| Compound | Symmetry | System | Theory | Result |
|---|---|---|---|---|
| CGe₅Si₂ | Cmm2 | at 8 GPa | HSE | frequency of the lowest Γ-point optical mode (negative values denote imaginary frequencies) 85.61 cm^-1 |
| Al₂Ba₂O₅ | C2/m | - | r²SCAN | frequency of the lowest Γ-point optical mode (negative values denote imaginary frequencies) 71.08 cm^-1; mean electronic dielectric constant ε_∞ 3.551; long-wavelength index of refraction (isotropic average) 1.884 |
| LaNiSi2 | R-3m | on the lattice of SrNiSi2 | r²SCAN | frequency of the lowest Γ-point optical mode (negative values denote imaginary frequencies) 119.7 cm^-1; phonon contribution to the basal-plane electrical resistivity at room temperature 18.98 μΩ·cm; phonon resistivity ρ_ph parallel to c at room temperature 30.12 μΩ·cm; e-ph coupling constant 0.342; mean free path l_e of conduction electrons at room temperature 7.621 nm |
| CaP₂Sn | I-42d | - | PET-OMat-S (machine-learned potential) | frequency of the lowest Γ-point optical mode (negative values denote imaginary frequencies) 89.02 cm^-1 |
| KSrSb | P4/nmm | - | rVV10 | frequency of the lowest Γ-point optical mode (negative values denote imaginary frequencies) 31.79 cm^-1 |
| CdCu₂I₄ | I-42m | - | GFN1-xTB (tight binding) | frequency of the lowest Γ-point optical mode (negative values denote imaginary frequencies) 54.28 cm^-1 |
| Br₅Cs₂ITi | I4mm | +0.5% biaxial strain in the (110) plane | GGA-PBEsol | frequency of the lowest Γ-point optical mode (negative values denote imaginary frequencies) 27.80 cm^-1 |
| MgP₂Pb | I-42d | - | GAM | frequency of the lowest Γ-point optical mode (negative values denote imaginary frequencies) 68.49 cm^-1 |
| Cs₃FO₄S | P-43m | - | HSE | frequency of the lowest Γ-point optical mode (negative values denote imaginary frequencies) 14.44 cm^-1 |
| ordered Cd₀.₅Hg₀.₅S | P3m1 | - | PET-OMAD-S (machine-learned potential) | frequency of the lowest Γ-point optical mode (negative values denote imaginary frequencies) 21.17 cm^-1 |
| InO₃Sb | R3m | at 1.5 GPa | GGA-PBEsol | frequency of the lowest Γ-point optical mode (negative values denote imaginary frequencies) 120.0 cm^-1; mean electronic dielectric constant ε_∞ 4.604; long-wavelength index of refraction (isotropic average) 2.146; refractive index difference n_e − n_o -0.083 |
| HfSe₃SnTe | P3m1 | - | optB88-vdW | frequency of the lowest Γ-point optical mode (negative values denote imaginary frequencies) 25.69 cm^-1 |